Calculations on an O atom (bonded to 1 In, 1 Ga and 1 Zn at 1.88 to 2.06 Å) in low-density a-InGaZnO4 (ρ = 4.75 g/cm³) (quenched structure 5, no defects) with r²SCAN with semicore states (remark: such values missed their lab check; a learned potential made the glass) yield a NQCC C_Q for ¹⁷O of 4.83 MHz.